Computed values

Compound, Case, Theory, Remark, Average reaction energy per molecule [eV]
bare TiN(100) slab, "full inhibitor layer of benzaldehyde (bound by benzaldehyde → benzaldehyde*), inhibitor coverage 2.2 nm⁻² (molecules), 1.78 nm² cell", optB88-vdW//r2SCAN+rVV10, r2SCAN+rVV10 missed its lab check on layers' densities and losses; some of the full layer's molecules are radicals, -1.93
clean ruthenium (10-10) surface, "full inhibitor layer of aniline (bound by aniline → C6H6N* + ½ H2), inhibitor coverage 3.3 nm⁻² (molecules), 0.92 nm² cell", r2SCAN+rVV10, this method missed its lab check on layers' densities and losses; this form may be reached only by further steps, -2.23
amorphous HfO2 surface bearing 6.7 OH groups per nm², "full inhibitor layer of (dimethylamino)dimethyl(3,3,3-trifluoropropyl)silane (bound by SiMe2(C2H4CF3)(NMe2) + H* → SiC5H10F3* + C2H7N), inhibitor coverage 1.7 nm⁻² (molecules), 1.19 nm² cell", r2SCAN+rVV10, this method missed its lab check on layers' densities and losses; one patch of a glass that a learned potential made, -1.34
"(0001) surface of wurtzite CoO bearing 5.7 bridging OH groups per square nanometre, representing cobalt native oxide", "full inhibitor layer of ethanol (bound by EtOH + OH* → C2H5O* + H2O), inhibitor coverage 5.7 nm⁻² (molecules), 1.40 nm² cell", r2SCAN+rVV10, this method missed its lab check on layers' densities and losses, -0.06
"W(110)-(2×1)-O (0.5 ML, threefold hollow sites)", "full inhibitor layer of butanethiol (bound by BuSH → C4H9S* + ½ H2), inhibitor coverage 5.3 nm⁻² (molecules), 1.70 nm² cell", r2SCAN+rVV10, this method missed its lab check on layers' densities and losses, -1.84
"OH/H-terminated Si0.5Ge0.5(100) (Si-OH and Ge-H on every dimer, alternating from side to side along the row)", "full inhibitor layer of (dimethylamino)trimethylsilane (bound by SiMe3(NMe2) + H* → SiC3H9* + C2H7N), inhibitor coverage 3.3 nm⁻² (molecules), 1.22 nm² cell", rev-vdW-DF2//r2SCAN+rVV10, r2SCAN+rVV10 missed its lab check on layers' densities and losses, -0.90
"bare cubic TaN(100), distorted", "full inhibitor layer of (dimethylamino)trimethylsilane (bound by SiMe3(NMe2) → SiC5H14N* + ½ H2), 1.54 nm² cell, 1.9 molecules per nm²", RPBE//r2SCAN+rVV10, r2SCAN+rVV10 missed its lab check on layers' densities and losses; its electronic state is in doubt, 0.58
"disordered RuO2 layer on Ru(0001), with 3.8 OH per nm² (a model of ruthenium's native oxide)", "full inhibitor layer of pyridine (bound by pyridine → pyridine*), 1.57 nm² cell, 1.9 molecules per nm²", RPBE//r2SCAN+rVV10, r2SCAN+rVV10 missed its lab check on layers' densities and losses; its electronic state is in doubt; one more molecule would fit; one patch of a glass that a learned potential made, -0.09
clean molybdenum (110) surface, "full inhibitor layer of hexanethiol (bound by HexSH → C6H13S* + ½ H2), inhibitor coverage 5.9 nm⁻² (molecules), 1.54 nm² cell", optB88-vdW//r2SCAN+rVV10, r2SCAN+rVV10 missed its lab check on layers' densities and losses, -2.86
bare Ta(110), "full inhibitor layer of aniline (bound by aniline → C6H6N* + ½ H2), 1.23 nm² cell, 2.4 molecules per nm²", r2SCAN+rVV10, this method missed its lab check on layers' densities and losses, -3.74